DFT results

With N12, we obtain for tetragonal ZnFe₂Hf₂ [P4/mbm] a density of states within about 0.4 eV of the Fermi level of 1.105 states/eV per atom, a spin polarisation near the Fermi level of -13.21 % and a largest spin moment on one atom of 1.085 μB.
With r²SCAN, we obtain for a germanium atom occupying a gallium lattice site (site 2 of 3) in orthorhombic Ga₅U₃ [Cmmm] (20% Ge-doped) a density of states within about 0.4 eV of the Fermi level of 1.397 states/eV per atom.
Calculations on monoclinic HfSe₃ [P2₁/m] with vdW-DF-cx yield a density of states within about 0.4 eV of the Fermi level of 0.125 states/eV per atom.
With SG4, we obtain for a lithium atom occupying a tin lattice site in tetragonal Sn₂Rh [I4/mcm] (1 in every 16 substituted) a density of states within about 0.4 eV of the Fermi level of 0.427 states/eV per atom.